First-principles data

KSbO2 (C2/c)
functional: HSE06 hybrid DFT
theoretical band gap: 2.93 eV